| Formula | Case | Functional | Remark | Rice-Wang embrittlement energy per solute atom, signed negative for embrittlers and positive for cohesion enhancers, solute ending up on the NiSi2 fracture surface [eV] |
|---|---|---|---|---|
| interstitial F at the metastable form of the coincidence interface of Si-terminated NiSi2(111) with N-terminated TiN(111) | solute coverage 1 atom per 0.88 nm², 7:12 coincidence cell, 10.9° rotation, TiN strained -2.8% and -2.8% | PBEsol | the same calculation in r2SCAN missed its lab check; an idealized interface, with no sites tried inside the TiN; the clean interface may be only metastable; the fracture surfaces are metastable; the conductor would break within itself first | -2.29 |